At the rMS-RPBEl level, Mg3PbSe4 in I-42m shows a hole mass (harmonic mean over directions) of 0.984 m_e. According to PBEsol, BaW2S6 in C2/m has a hole mass (harmonic mean over directions) of 0.559 m_e, a shear modulus (Hill average) of 18.42 GPa, a Young's modulus (Hill average) of 49.06 GPa, a Poisson's ratio (Hill average) of 0.332 and a longitudinal speed of sound in a polycrystal of 3.717 km/s. At the r2SCAN level, MgCd3STe3 in R3m shows a hole mass (harmonic mean over directions) of 0.273 m_e. At the MS-PBEl level, LuScTa2O8 in P2 (remark: doubtful) shows a hole mass (harmonic mean over directions) of 2.429 m_e.